| Crystal | Space group | System | Functional | Remark | A_iso(¹⁷⁷Hf) [MHz] | Dipolar ¹⁷⁷Hf hyperfine coupling constant T (A∥ = a_iso + 2T) [MHz] |
|---|---|---|---|---|---|---|
| HZO | No. 7 | nearest-neighbor V_O–Al_Zr pair, polar orthorhombic phase, Hf and Zr in alternate (001) planes, charge 0, spin 1/2, on the O site with 2 Hf and 2 Zr at a mean 2.19 Å, about C1 symmetry, nucleus: Hf with 6 O at 2.03 to 2.23 Å, 3.52 Å from the atom with the most spin | r²SCAN on HSE06 geometries | hardly checked against measurements for such a metal; the isotropic part lacks core polarization | 84.3 | 9.94 |
| ferroelectric orthorhombic hafnia | - | nearest-neighbor H_i–Sc_Hf pair, charge -1, spin 1/2, about C1 symmetry, nucleus: Hf with 7 O at 2.05 to 2.22 Å, 4.68 Å from the atom with the most spin | PBEsol on HSE06 geometries | hardly checked against measurements for such a metal; this charge is never the stable one; the electron may be partly the host's own; the orbital term is left out, and may be large; the isotropic part lacks core polarization | 34.5 | 0.94 |